Simulation summary

The P(Si)–Vac(Si) center in HfSiO4 in I41/amd (in the q = -3 charge state) was studied in r2SCAN (remark: such values missed their lab check, which had only other elements), where its initial-state Hf 4f binding-energy shift from the perfect crystal (one atom 3.2 Å from the defect's centre) equals -1.21 eV and its initial-state Hf 4f binding-energy shift from the perfect crystal (one atom 4.5 Å from the defect's centre) equals -1.29 eV.
C on O's site next to Ta on Hf's site in HfZrO4 in Pc (polar orthorhombic phase, Hf and Zr in alternate (001) planes, charge -1, on the O site with 2 Hf at 2.12 to 2.24 Å and 2 Zr at 2.15 to 2.26 Å) was studied in r2SCAN (remark: such values missed their lab check, which had only other elements; the frozen core may make Hf's shifts 10 to 20% too large), where its initial-state Hf 4f binding-energy shift from the perfect crystal (one atom 2.7 Å from the defect's centre) equals -0.46 eV.
The Zr(Hf)–Cu(i) center in monoclinic HfO2 in P21/c (in the q = +3 charge state) was studied in r2SCAN (remark: such values missed their lab check, which had only other elements), where its initial-state Hf 4f binding-energy shift from the perfect crystal (one atom 2.4 Å from the defect's centre) equals 0.74 eV, its initial-state Hf 4f binding-energy shift from the perfect crystal (one atom 2.7 Å from the defect's centre) equals 0.84 eV, its initial-state Hf 4f binding-energy shift from the perfect crystal (one atom 3.9 Å from the defect's centre) equals 0.70 eV and its initial-state Hf 4f binding-energy shift from the perfect crystal (one atom 4.2 Å from the defect's centre) equals 0.80 eV.